When shear displacement of 1/3[-12-10] across the (10-10) slip plane in hexagonal Os (space group No. 194) (biaxially compressed by 2% in the plane) is calculated with LDA on r2SCAN geometries (remark: not checked against measurements), the γus (normal relaxation only) is 1409 mJ/m².
We ran r²SCAN on slip by 1/6[11-2] on (111) in Ge (space group Fd-3m) (in the glide set, under 2% tensile biaxial strain in the plane) (remark: not checked against measurements) and found that its γus (normal relaxation only) is 1529 mJ/m², its u_max/u_slip on the γ-line, with relaxation only perpendicular to the slip plane is 0.5, its peak restoring shear stress from the GSFE curve, normal-only relaxation is 20.56 GPa and its generalised stacking fault energy at complete slip, with relaxation restricted to the normal direction is 90.9 mJ/m².
We ran r²SCAN on slip by [010] on (101) in Ni2Si (space group Pnma) (between atomic planes 0.77 Å apart, axes b < a < c) (remark: not checked against measurements) and found that its γus (normal relaxation only) is 1842 mJ/m², its u_max/u_slip on the γ-line, with relaxation only perpendicular to the slip plane is 0.5 and its peak restoring shear stress from the GSFE curve, normal-only relaxation is 20.68 GPa.
We ran LDA on r2SCAN geometries on slip by 1/2[110] on (001) in Cu3Pt (space group Pm-3m) (between atomic planes 1.84 Å apart) (remark: not checked against measurements) and found that its γus (normal relaxation only) is 959 mJ/m² and its generalised stacking fault energy at complete slip, with relaxation restricted to the normal direction is -15.6 mJ/m².